DFT results

ordered In0.75Al0.25As (P-43m), interstitial P atom (P_i), ordered alloy
functional: r2SCAN+rVV10
distance from the P atom to its nearest neighbour, As (charge +1): 2.34 Å
distance from the P atom to its nearest neighbour, As (charge 0): 2.30 Å

alpha-arsenic telluride (C2/m), P-on-Te substitution (P_Te), 4i Wyckoff site, 3 As neighbours, mean distance 2.80 Å
functional: DD-RSH-CAM
distance from the P atom to its nearest neighbour, As (charge -1): 2.38 Å
displacement of the P atom from the lattice site (charge -1): 0.28 Å